Computed values

compound  symmetry  system  functional  calculated min. direct gap [eV]  measured
In2Ga3P5  Cm  (010) surface, 8.0 Å film  HSE06@PBE  2.191  Ga0.6In0.4P (alloy, F-43m): optical gap = 1.85 eV (continuous film 3-3.5 nm thick on GaP(111), ion-implanted and annealed, light absorption edge extrapolation)
CaC2-type BaO2  -  (001) facet, film 16.9 angstroms in thickness  LAK  2.899  -
As2Ga2InP  I-4m2  (100) facet, film 8.1 angstroms in thickness  HSE06@PBE  1.713  -
ordered ZnS0.5Se0.5  Pmc2_1  -  PBE0@PBE  3.591  -